Crystal	Symmetry	Functional	Voigt–Reuss–Hill shear modulus [GPa]	Hill-averaged Young's modulus [GPa]	Elastic tensor component C11 [GPa]	Elastic tensor component C12 [GPa]	Elastic tensor component C13 [GPa]	Elastic tensor component C33 [GPa]
silicon phosphide (SiP)	R3̄m	vdW-DF-C09	34.32	81.56	161.4	31.20	10.89	43.89